Computed values

We ran r²SCAN on Se at the O position in m-hafnium(IV) oxide (O site type: 3 × Hf at mean 2.08 Å, spin polarization 0 μB at q = +2 and 1 μB at q = +1) (remark: it has rearranged away from the named sites; one charge is never the lowest (negative U); such energies were too low in their lab check) and found that its vertical emission energy for recombination of a conduction band electron with the defect in charge state +2 is 0.87 eV and its E_opt (vertical), electron photoionization to the conduction band from charge +1 is 4.57 eV.